{"compound": "tetragonal (P42/nmc) HfO2 with Ca on 3.12% of the cation sites and compensating vacancies on 1.56% of the O sites", "system": "clamped to the polar phase's (111) plane at -1% biaxial strain, in its own lowest orientation, one quasi-random Hf31CaO63 cell", "method": "r2SCAN+rVV10", "remark": "the tetragonal cell is distorted, and is tetragonal only on average", "mean Born charge of calcium [e]": 2.55, "mean Born charge of hafnium [e]": 5.21, "mean Born charge of oxygen [e]": -2.60}
{"compound": "Ca-doped tetragonal (P42/nmc) Hf0.5Zr0.5O2 with Ca on 3.12% of cation sites and compensating vacancies on 1.56% of O sites", "system": "lattice-matched to the polar phase's (001) plane under -3% biaxial strain, own minimum-energy orientation, cation disorder from a single Zr16Hf15CaO63 SQS", "method": "r2SCAN+rVV10", "mean Born charge of calcium [e]": 2.55, "mean Born charge of hafnium [e]": 5.28, "mean Born charge of zirconium [e]": 5.40, "mean Born charge of oxygen [e]": -2.67}